| Crystal | Space group | System | Theory | Remark | Result |
|---|---|---|---|---|---|
| brannerite-type V₂CdO₆ | - | free carriers (electrons) | r²SCAN+SOC | - | Seebeck coefficient at 300 K (doping 1e+18 per cm³) -733 μV/K; Seebeck coefficient at 300 K (doping 1e+19 per cm³) -534 μV/K; Seebeck coefficient at 300 K (doping 1e+20 per cm³) -338 μV/K; Seebeck coefficient at 300 K (doping 1e+21 per cm³) -158 μV/K |
| Rb2PtC2 | P-3m1 | - | r²SCAN+SOC | The undoped crystal's own electrons and holes change the coefficient by 10 μV/K or more up to 10¹⁹ per cm³ at 900 K, and the second set's often at heavier doping and lower temperature too. Those values hang on the gap, and on giving electrons and holes the same relaxation time. r2SCAN usually makes a gap too narrow. HSE06 gives these bands a gap of 1.49 eV | undoped Seebeck coefficient (600 K) -59 μV/K; undoped Seebeck coefficient (900 K) -20 μV/K |